Calculated properties

At the r2SCAN meta-GGA level, SrAg3In2 (P63/mmc) shows an Im ε_inter at ħω = 0.5 eV of 43, an Im ε_inter at ħω = 0.75 eV of 42, an Im ε_inter at ħω = 1 eV of 25, an Im ε_inter at ħω = 1.25 eV of 23, an Im ε_inter at ħω = 1.5 eV of 17 and an Im ε_inter at ħω = 2 eV of 17.
At the r2SCAN meta-GGA level, LaCo4Ge6 (I-42m) shows an Im ε_inter at ħω = 3 eV of 20 and an Im ε_inter at ħω = 5 eV of 12.
According to r2SCAN meta-GGA, Ca8Pd2Au3 (Cmmm) has an Im ε_inter at ħω = 0.5 eV of 72, an Im ε_inter at ħω = 0.75 eV of 53, an Im ε_inter at ħω = 1 eV of 36, an Im ε_inter at ħω = 1.25 eV of 31, an Im ε_inter at ħω = 1.5 eV of 21 and an Im ε_inter at ħω = 2 eV of 7.3.
According to r2SCAN meta-GGA, La2Cu4Al5 (Fmmm) has an Im ε_inter at ħω = 0.5 eV of 48, an Im ε_inter at ħω = 0.75 eV of 38, an Im ε_inter at ħω = 1 eV of 35, an Im ε_inter at ħω = 1.25 eV of 32, an Im ε_inter at ħω = 1.5 eV of 28 and an Im ε_inter at ħω = 2 eV of 26.
According to r2SCAN meta-GGA, ScMgNi2 (P4/mmm) has an Im ε_inter at ħω = 0.5 eV of 46, an Im ε_inter at ħω = 0.75 eV of 23, an Im ε_inter at ħω = 1 eV of 22, an Im ε_inter at ħω = 1.25 eV of 16, an Im ε_inter at ħω = 1.5 eV of 13 and an Im ε_inter at ħω = 2 eV of 8.9.
According to r2SCAN meta-GGA, Ag5Au4Zn4 (I4/m) has an Im ε_inter at ħω = 0.5 eV of 172, an Im ε_inter at ħω = 0.75 eV of 57, an Im ε_inter at ħω = 1 eV of 25, an Im ε_inter at ħω = 1.25 eV of 14, an Im ε_inter at ħω = 1.5 eV of 9.0 and an Im ε_inter at ħω = 2 eV of 6.6.
According to r2SCAN meta-GGA, Ac2AgOsO8 (P-1) has an Im ε_inter at ħω = 3 eV of 7.0 and an Im ε_inter at ħω = 5 eV of 1.1.
According to r2SCAN meta-GGA, La5NbN6 (C2/m) has an Im ε_inter at ħω = 0.5 eV of 19, an Im ε_inter at ħω = 0.75 eV of 9.0, an Im ε_inter at ħω = 1 eV of 5.4, an Im ε_inter at ħω = 1.25 eV of 3.2, an Im ε_inter at ħω = 1.5 eV of 1.9 and an Im ε_inter at ħω = 2 eV of 3.0.
At the r2SCAN meta-GGA level, BaNiZn2 (Cmcm) shows an Im ε_inter at ħω = 3 eV of 8.1 and an Im ε_inter at ħω = 5 eV of 4.5.
According to r2SCAN meta-GGA, SrAuIn (P-62m) has an Im ε_inter at ħω = 0.5 eV of 52, an Im ε_inter at ħω = 0.75 eV of 51, an Im ε_inter at ħω = 1 eV of 34, an Im ε_inter at ħω = 1.25 eV of 24, an Im ε_inter at ħω = 1.5 eV of 20 and an Im ε_inter at ħω = 2 eV of 13.
At the r2SCAN meta-GGA level, MgSn5 (C2/m) shows an Im ε_inter at ħω = 3 eV of 7.9 and an Im ε_inter at ħω = 5 eV of 1.4.
At the r2SCAN meta-GGA level, LaY2Al2 (P4/mbm) shows an Im ε_inter at ħω = 3 eV of 9.8 and an Im ε_inter at ħω = 5 eV of 7.0.